{"formula": "orthorhombic Y4CS2", "sg": "Cmmm", "xc": "optB88-vdW", "mean atomic volume [A^3/atom]": 22.6}
{"formula": "orthorhombic PtIrGe2", "sg": "Pmc21", "xc": "SevenNet-l3i5 (machine-learned potential)", "mean atomic volume [A^3/atom]": 16.4}
{"formula": "tetragonal CuAl5", "sg": "I4/mcm", "xc": "r2SCAN", "mean atomic volume [A^3/atom]": 16.1}
{"formula": "hexagonal TaNb5N6", "sg": "P-6", "xc": "r2SCAN", "mean atomic volume [A^3/atom]": 11.4}